formula  symmetry  system  functional  remark  substitution energy E$_{sub}$ [eV]
Ti$_2$InN MAX phase  -  Gd-for-In substitution, 1 in 8  r2SCAN meta-GGA  -  1.03
AlB2-type YSi$_2$  -  Ag-for-Y substitution, 1 in 8  HSE06 hybrid DFT  -  3.74
chalcopyrite ZnSiAs$_2$  -  Bi-for-As substitution, 1 in 16  HSE06 hybrid DFT  doubtful: it includes the strain energy of another functional's geometry  1.38
Ti$_3$Ta$_2$NbRu$_6$  Fmm2  Hf-for-Ti substitution (site 3 of 3), 1 in 6  GGA-PBEsol  -  0.15
tetragonal Cu2HgSnTe4  I-42m  Bi replacing Hg (Bi_{Hg}), 1 in 4  WC  doubtful: it includes the strain energy of another functional's geometry  1.07
hexagonal WSi2  P6222  Co substituting for Si, 1 in 18  HSE06 hybrid DFT  doubtful: it includes the strain energy of another functional's geometry  0.98
beta-AgAlO$_2$  -  Nb-for-Al substitution, 1 in 8  GGA-PBEsol  -  1.76
Ta5Ti3C8  C222  Mg substituting for Ti (site 2 of 2), 1 in 6  MACE-MPA-0 (machine-learned potential)  -  2.58
BeHgS$_2$  P$\bar{4}$m2  Al-for-Be substitution, 1 in 8  DFT-LDA  doubtful: it includes the strain energy of another functional's geometry  0.73
BiO$_2$  Pnna  As-for-Bi substitution (site 1 of 2), 1 in 16  PET-MAD-S 1.6 (machine-learned potential)  -  0.71
Hf$_2$Nb$_2$In  I4/mmm  Al-for-In substitution, 1 in 5  PET-OMAD-S (machine-learned potential)  -  -0.11
EuRu$_2$P$_2$  I4/mmm  Cu-for-Ru substitution, 1 in 10  MACE-MPA-0 (machine-learned potential)  -  1.26
TaP  I41md  Te substituting for P, 1 in 18  HSE06 hybrid DFT  doubtful: it includes the strain energy of another functional's geometry  3.00
Mg2NbIn  P4/mmm  Zn substituting for In, 1 in 8  HSE06 hybrid DFT  -  0.37
SrCu$_2$AsSb  P4/nmm  Sn-for-Sb substitution, 1 in 8  r²SCAN+SOC  doubtful: it includes the strain energy of another functional's geometry  0.68
MgHfZn$_2$  Fm$\bar{3}$m  Ga-for-Zn substitution, 1 in 16  GAM  doubtful: it includes the strain energy of another functional's geometry  -0.36